Computed values

| Crystal | System | Method | Remark | Shortest Hf–O bond [Å] | Maximum Hf–O bond length [Å] | Shortest Hf–F bond [Å] | Maximum Hf–F bond length [Å] | Hf–Br bond length to the adsorbate [Å] |
|---|---|---|---|---|---|---|---|---|
| amorphous HfO2 with a surface fluorine density of 6.7 nm⁻² | surface Hf atom (bonded to 3 O and 3 F, and to Br of the adsorbate; 2.7 Å below the adsorbate-free surface's top heavy atom) beside intact adsorbed HBr, surface coverage 0.84 nm⁻² | r²SCAN+rVV10 | one small patch, and a learned potential made the glass; the surface is metastable, as it has a lower form; at best metastable, as a reacted form is lower; a bond of the surface opens | 1.96 | 2.05 | 2.19 | 2.22 | 2.82 |